Calculated properties

Compound  Case  Functional  Remark  Result
C2H6* → C2H5* + H* on Rh(100)  -  harmonic transition-state theory on r²SCAN+rVV10//rev-vdW-DF2  the same calculation in rev-vdW-DF2 missed its lab check on barriers  log10 of the forward rate constant in s⁻¹ at 200 °C 9.0; log10 of the forward rate constant in s⁻¹ at 300 °C 9.5; log10 of the forward rate constant in s⁻¹ at 400 °C 9.8; log10 of the reverse reaction rate per site in s⁻¹ at unit coverages and 300 °C 7.3; log10 of the reactive sticking probability at 300 °C -1.1
the reaction NH3* → NH2* + H* on Ir(211) precovered with 1.6 (MeCp) per nm²  1.82 nm² cell  harmonic transition-state theory on optB88-vdW//rev-vdW-DF2  the same calculation in rev-vdW-DF2 missed its lab check on clean surfaces' barriers  log10 of the forward rate constant in s⁻¹ at 200 °C 4.9; log10 of the forward rate constant in s⁻¹ at 300 °C 6.3; log10 of the forward rate constant in s⁻¹ at 400 °C 7.3; log10 of the reverse reaction rate per site in s⁻¹ at unit coverages and 300 °C 0.1